Calculated properties

compound, space group, theory, effective mass of electrons [m₀]
C₅H₃At₂N, "Fmm2, orthorhombic", r2SCAN+rVV10, 0.80